- C18H4Cl4As4S4 in P-1, -3% uniaxial strain along [001]: r²SCAN+D3(BJ) energy relative to the unstrained structure 1.216 meV atom⁻¹, uniaxial normal stress (compression negative) -0.782 GPa
- rock-salt cadmium monosulfide, +3.6% equibiaxial strain in (111): SCAN+rVV10 energy relative to the unstrained structure 21.94 meV atom⁻¹, average in-plane stress (tensile positive) 4.670 GPa
- tetragonal Mn2CoGe in #123, +3% (001) biaxial strain, out-of-plane dimension fixed: MACE-MPA-0 (machine-learned potential) energy relative to the unstrained structure 17.23 meV atom⁻¹, average in-plane stress (tensile positive) 7.037 GPa
- y-YPS, +1% (010) biaxial strain, out-of-plane dimension fixed: MACE-MPA-0 (machine-learned potential) energy relative to the unstrained structure 1.873 meV atom⁻¹, average in-plane stress (tensile positive) 2.234 GPa
- tetragonal WO3 in P4/ncc, +3.6% uniaxial strain along [100], other dimensions held: DFT (PBEsol) energy relative to the unstrained structure 18.42 meV atom⁻¹, uniaxial normal stress (compression negative) 12.07 GPa
- Ca2H3Br in P-3m1, +1.6% uniaxial strain along [0001], other dimensions held: r2SCAN meta-GGA energy relative to the unstrained structure 0.884 meV atom⁻¹, uniaxial normal stress (compression negative) 1.377 GPa
- orthorhombic dicalcium stannate in #55, +3% (001) biaxial strain, out-of-plane dimension fixed: DFT (PBEsol) energy relative to the unstrained structure 19.52 meV atom⁻¹, average in-plane stress (tensile positive) 7.738 GPa
- HfCl4 in P2/c, -1% biaxial strain in the (001) plane: rev-vdW-DF2 energy relative to the unstrained structure 0.686 meV atom⁻¹, average in-plane stress (tensile positive) -0.266 GPa
- monoclinic WSe3O12 in #5, uniaxial strain ε = +2% along [001]: DFT (PBEsol) energy relative to the unstrained structure 2.315 meV atom⁻¹, uniaxial normal stress (compression negative) 4.109 GPa
- AgCuInGaSe4 in I-4, +3% biaxial strain in the (100) plane: DFT (PBEsol) energy relative to the unstrained structure 7.437 meV atom⁻¹, average in-plane stress (tensile positive) 1.650 GPa
- tetragonal magnesium fluorozirconate in #123, +2.4% (001) biaxial strain, out-of-plane dimension fixed: SevenNet-0 (machine-learned potential) energy relative to the unstrained structure 13.51 meV atom⁻¹, average in-plane stress (tensile positive) 5.005 GPa
- Hg5SSeTe3 in R3m, -1.6% biaxial strain in the (0001) plane: Stillinger-Weber (force field) energy relative to the unstrained structure 3.682 meV atom⁻¹, average in-plane stress (tensile positive) -1.186 GPa
- rhombohedral ordered Cd0.4Zn0.6S0.6Se0.4 in #160, uniaxial strain ε = +0.8% along [0001]: SevenNet-l3i5 (machine-learned potential) energy relative to the unstrained structure 0.373 meV atom⁻¹, uniaxial normal stress (compression negative) 0.630 GPa
- trigonal Sn3SeTe2 in #164, uniaxial strain ε = -0.5% along [0001]: r2SCAN meta-GGA energy relative to the unstrained structure 0.115 meV atom⁻¹, uniaxial normal stress (compression negative) -0.228 GPa
- Hf6VSb2 in P-62m, +5.4% shear strain between [1-100] and [0001]: MACE-MPA-0 (machine-learned potential) energy relative to the unstrained structure 13.57 meV atom⁻¹, shear stress τ 3.774 GPa
- Ca8Co in Fm-3m, -1.5% uniaxial strain along [110]: HSE12s energy relative to the unstrained structure 0.928 meV atom⁻¹, uniaxial normal stress (compression negative) -0.509 GPa
- orthorhombic SnPtO4 in #65, +1.5% (100) biaxial strain, out-of-plane dimension fixed: SevenNet-l3i5 (machine-learned potential) energy relative to the unstrained structure 8.373 meV atom⁻¹, average in-plane stress (tensile positive) 7.104 GPa
- SrLu2HfO6 in R-3, -2% biaxial strain in the (0001) plane: PET-OMat-S (machine-learned potential) energy relative to the unstrained structure 11.38 meV atom⁻¹, average in-plane stress (tensile positive) -6.152 GPa
- AlB2-type chromium diboride, uniaxial strain ε = +1% along [0001]: SevenNet-l3i5 (machine-learned potential) energy relative to the unstrained structure 0.748 meV atom⁻¹, uniaxial normal stress (compression negative) 3.149 GPa
- rhombohedral Sb8Se9 in #166, +2% equibiaxial strain in (0001): rev-vdW-DF2 energy relative to the unstrained structure 5.333 meV atom⁻¹, average in-plane stress (tensile positive) 1.549 GPa
- lapieite (CuNiSbS3), +1% (001) biaxial strain, out-of-plane dimension fixed: r2SCAN meta-GGA energy relative to the unstrained structure 1.226 meV atom⁻¹, average in-plane stress (tensile positive) 1.203 GPa
- tetragonal VNi in #123, uniaxial strain ε = -1% along [001]: MACE-MPA-0 (machine-learned potential) energy relative to the unstrained structure 0.974 meV atom⁻¹, uniaxial normal stress (compression negative) -2.583 GPa
- cubic Rb2LiAsF6 in #225, uniaxial [001] strain of -3.6%, laterally clamped: PET-OMat-S+D3(BJ) (machine-learned potential) energy relative to the unstrained structure 4.052 meV atom⁻¹, uniaxial normal stress (compression negative) -2.622 GPa
- trigonal WInO4 in #164, -1% equibiaxial strain in (10-10): r2SCAN meta-GGA energy relative to the unstrained structure 1.050 meV atom⁻¹, average in-plane stress (tensile positive) -0.628 GPa
- orthorhombic PtAg3Cu4 in #25, +1.5% equibiaxial strain in (100): MACE-MPA-0 (machine-learned potential) energy relative to the unstrained structure 1.995 meV atom⁻¹, average in-plane stress (tensile positive) 1.356 GPa
- rhombohedral FeCo2Ni2 in #160, +1.5% equibiaxial strain in (0001): MACE-MPA-0 (machine-learned potential) energy relative to the unstrained structure 5.724 meV atom⁻¹, average in-plane stress (tensile positive) 5.269 GPa
- monoclinic InCrO2 in #12, -1.5% equibiaxial strain in (010): PET-OMat-S (machine-learned potential) energy relative to the unstrained structure 5.462 meV atom⁻¹, average in-plane stress (tensile positive) -4.569 GPa
- cubic FeCo7 in #225, +2% equibiaxial strain in (001): CHGNet 0.3.0 (machine-learned potential) energy relative to the unstrained structure 2.166 meV atom⁻¹, average in-plane stress (tensile positive) 1.627 GPa
- orthorhombic Co3Pd4Ni in #25, uniaxial strain ε = -0.5% along [010]: PET-OMat-S (machine-learned potential) energy relative to the unstrained structure 0.214 meV atom⁻¹, uniaxial normal stress (compression negative) -1.055 GPa
- α-trisilicon tetranitride, [0001], [11-20] shear strain component = +3.6%: r2SCAN meta-GGA energy relative to the unstrained structure 5.837 meV atom⁻¹, shear stress τ 4.979 GPa
- tetragonal indium(II) telluride in #140, -2.4% equibiaxial strain in (100): DFT-LDA energy relative to the unstrained structure 7.435 meV atom⁻¹, average in-plane stress (tensile positive) -1.749 GPa
- monoclinic ordered Ag2Sn0.5Si0.5STe2 in #8, uniaxial strain ε = +2.4% along [010]: DFT (PBEsol) energy relative to the unstrained structure 1.629 meV atom⁻¹, uniaxial normal stress (compression negative) 0.814 GPa